DFT results

Calculations on MgZn2Cd3O6 (space group P3m1) with AM05 yield a calculated band gap of 0.28 eV.